Calculated properties

formula	system	method	maximum Hirshfeld spin population on a single methoxide ligand	Hirshfeld spin population on coordinated ammonia
gaseous Zr(OMe)4(NH3)⁺	doublet, cation of: amminetetramethoxozirconium	ωB97X-D3(BJ)	0.95	0.00